According to PBEsol+D3, AlGaSi₂O₆ (P31m) has an electron effective mass of 1.14 m_0.
At the PBEsol level, Na₉Ag₃Sb₄O₁₆ (P2) shows an electron effective mass of 0.43 m_0.
According to r²SCAN, SrScAgTe3 (Cmcm) has an electron effective mass of 0.68 m_0.
According to PBEsol+U, Zn₃Se₂Te (I-4m2) has an electron effective mass of 0.10 m_0.
According to PBEsol, Ga₄Al₆P₂Sb₃As₅ (C2) (remark: doubtful: it relaxed to a cell whose proportions differ from the given one's by over 8%) has an electron effective mass of 0.11 m_0.
According to LDA, Y₂ScIn₃Se₆ (C2/m) (remark: doubtful) has an electron effective mass of 0.77 m_0.
According to TASK, Fr2Li2ZnHgSe4 (C222) has an electron effective mass of 0.27 m_0.
At the HSEsol level, MnNiS2O8 (P-3m1) (remark: doubtful) shows an electron effective mass of 4.87 m_0.
According to mBEEF, MgBe₂Te₃ (Cc) has an electron effective mass of 0.39 m_0.
According to PBEsol, TlTaF6 (Fm-3m) has an electron effective mass of 2.99 m_0.
At the MS1 level, K₂Li₄LuScSb₄ (C2/m) (remark: doubtful) shows an electron effective mass of 0.58 m_0.
At the r²SCAN level, Pb₈SeS₅Te₂ (Fmm2) (remark: doubtful) shows an electron effective mass of 0.21 m_0.